rhombohedral MgMoN$_{2}$ (#160) by DFT (r2SCAN) -> E$_{form}$ -1.05 eV atom⁻¹